{"formula": "InCaBa2Te5", "sg": "Cmc21, No. 36", "xc": "r2SCAN+rVV10", "plasma frequency [eV]": 1.28, "rms Fermi velocity [×10⁵ m/s]": 2.09, "resistivity times mean free path [×10⁻¹⁶ Ω m²]": 65.8, "lowest plasma frequency [eV]": 1.08, "highest plasma frequency [eV]": 1.55, "resistivity times mean free path along best axis [×10⁻¹⁶ Ω m²]": 45.0}
{"formula": "ZnCuAg2F6", "sg": "P21/c, No. 14", "xc": "hybrid DFT (HSE06)", "sizes of the largest moments within atomic spheres (Cu) [μB]": 0.83}
{"formula": "Mo3Ca2O8", "sg": "P-1, No. 2", "xc": "r2SCAN+U shifted to the HSE06 gap", "refractive index at long wavelengths": 2.17, "electronic permittivity": 4.71, "refractive index at 589 nm": 2.34, "birefringence at long wavelengths": 0.270, "birefringence at 589 nm": 0.553, "onset of direct absorption at 1 per μm [eV]": 1.94}
{"formula": "Rh2SrGeP", "sg": "I4mm, No. 107", "xc": "DFT (r2SCAN)", "bulk modulus [GPa]": 77}
{"formula": "VNi2B4", "sg": "Immm", "xc": "DFT (r2SCAN)", "mean Bader charge (V) [e]": 1.35, "mean Bader charge (Ni) [e]": 0.25, "mean Bader charge (B) [e]": -0.46}
{"formula": "Fr2SiS4", "sg": "C2/m, No. 12", "xc": "hybrid DFT (HSE06)", "computed band gap [eV]": 3.7}
{"formula": "CuCsF6", "sg": "R-3m, No. 166", "xc": "DFT (r2SCAN)", "electron mass (in the ab plane) [m_e]": 3.4, "electron mass (along c) [m_e]": 11}
{"formula": "Sc4C2ON", "sg": "I-4m2", "xc": "DFT (r2SCAN)", "permittivity at 633 nm (ε1)": 3.0, "permittivity at 633 nm (ε2)": 6.6}
{"formula": "CrBiSe3", "sg": "P21/m, No. 11", "xc": "r2SCAN+rVV10", "electron mass within layers [m_e]": 0.45, "electron density of states mass [m_e]": 0.65, "effective density of conduction states at 300 K [per cm³]": 1.3e+19, "distance to the next conduction band of its spin [eV]": 0.11, "distance to the conduction bottom of the other spin [eV]": 0.88, "hole mass [m_e]": 0.57}
{"formula": "Ru2La2Ge", "sg": "C2/c, No. 15", "xc": "DFT (r2SCAN)", "electrons per atom (filled shells, La 5d)": 2.1, "band centre from the Fermi level (filled shells, La 5d) [eV]": -2.32, "electrons per atom (filled shells, La 4f)": 0.2, "band centre from the Fermi level (filled shells, La 4f) [eV]": -1.64, "electrons per atom (filled shells, Ru 4d)": 7.4, "band centre from the Fermi level (filled shells, Ru 4d) [eV]": -2.04}
{"formula": "Pd2Ni2TiZrHfAs4", "sg": "Pm, No. 6", "xc": "DFT (r2SCAN)", "mean Bader charge (Hf) [e]": 1.78, "mean Bader charge (Zr) [e]": 1.63, "mean Bader charge (Ti) [e]": 1.42, "mean Bader charge (Ni) [e]": -0.15, "mean Bader charge (Pd) [e]": -0.46, "mean Bader charge (As) [e]": -0.91}
{"formula": "CuIr2Ni", "sg": "P4mm, No. 99", "xc": "DFT (r2SCAN)", "computed band gap [eV]": 0.0}
{"formula": "La5O10Te2Br3", "sg": "C2/m, No. 12", "xc": "DFT (r2SCAN)", "nearest neighbours (Te–O) [Å]": 1.85, "nearest neighbours (La–O) [Å]": 2.33, "nearest neighbours (La–Br) [Å]": 3.24}
{"formula": "AgBF4", "sg": "Cmcm, No. 63", "xc": "r2SCAN+SOC", "r2SCAN gap with the coupling [eV]": 3.55}
{"formula": "Sn4Ni2Mg", "sg": "R-3m, No. 166", "xc": "DFT (r2SCAN)", "permittivity at 633 nm (ε1)": 5.3, "permittivity at 633 nm (ε2)": 23}
{"formula": "C14H18Ag2Br4N2", "sg": "P21/c, No. 14", "xc": "r2SCAN+rVV10", "mean Bader basin volume (Ag) [Å³]": 22.2, "mean Bader basin volume (C) [Å³]": 10.3, "mean Bader basin volume (N) [Å³]": 10.8, "mean Bader basin volume (H) [Å³]": 6.0, "mean Bader basin volume (Br) [Å³]": 37.6}